vdW-DF2 predicts that Ca2Nb2SnGe (Cmcm) (remark: doubtful: it includes the strain energy of another functional's geometry) has an energy of formation of -0.29 eV/atom.
HSE06 gives Cd3HgS3Te (Pmm2, No. 25) (remark: doubtful: it includes the strain energy of another functional's geometry) an energy of formation of -0.57 eV/atom.
optPBE-vdW gives intermetallic Mg3Pt2PdGa3 (P-62m, No. 189) (remark: doubtful: it includes the strain energy of another functional's geometry) an energy of formation of -0.66 eV/atom.
PET-OMAD-S (machine-learned potential) gives the indium gallium arsenide InGa2As3 (C2221, No. 20) an energy of formation of -0.26 eV/atom.
r2SCAN predicts that intermetallic Ba2CaMg3 (P4/mmm, No. 123) has an energy of formation of -0.05 eV/atom.
LAK predicts that Sn2Ge5Se5Te2 (Imm2, No. 44) (remark: doubtful: it includes the strain energy of another functional's geometry) has an energy of formation of -0.07 eV/atom.
r2SCAN predicts that Ca2AgAu3Si2S8 (P2, No. 3) has an energy of formation of -0.91 eV/atom.
LDA predicts that ordered Cd0.8Hg0.2Se (I-4m2, No. 119) (remark: doubtful: it includes the strain energy of another functional's geometry) has an energy of formation of -0.45 eV/atom.